DFT results

r²SCAN+rVV10 on rescaled r²SCAN geometries predicts that nitrogen at an interstitial site (Nᵢ) in tetragonal WSi₂ [#139] (p(NH₃) = p(H₂) = 1 bar, assuming no compound formation) (remark: not checked against measurements) has a base-10 logarithm of the solid solubility of nitrogen at 100 °C in atoms per matrix atom of -50.2, a base-10 logarithm of the solid solubility of nitrogen at 400 °C in atoms per matrix atom of -27.3 and a base-10 logarithm of the solid solubility of nitrogen at 800 °C in atoms per matrix atom of -16.5.
r²SCAN+rVV10 on rescaled r²SCAN geometries predicts that N trapped at a vacancy in Re [P63/mmc] (vacancies in equilibrium, under 1 bar each of NH3 and H2, if no compound forms) (remark: not checked against measurements) has a base-10 logarithm of the solid solubility of nitrogen at 100 °C in atoms per matrix atom of -40.2, a base-10 logarithm of the solid solubility of nitrogen at 400 °C in atoms per matrix atom of -21.4 and a base-10 logarithm of the solid solubility of nitrogen at 800 °C in atoms per matrix atom of -12.5.
r²SCAN+rVV10 on rescaled r²SCAN geometries predicts that nitrogen at an interstitial site (Nᵢ) in trigonal Ni₂Al₃ [#164] (P_N₂ = 1 bar, solid solution only, compounds not considered) (remark: not checked against measurements; the lowest interstitial has a host atom off its site, which may take a high barrier to reach; in the undisturbed crystal it would dissolve less, bind to vacancies more strongly and perhaps move faster) has a base-10 logarithm of the solid solubility of nitrogen at 100 °C in atoms per matrix atom of -11.1, a base-10 logarithm of the solid solubility of nitrogen at 400 °C in atoms per matrix atom of -7.8 and a base-10 logarithm of the solid solubility of nitrogen at 800 °C in atoms per matrix atom of -6.2.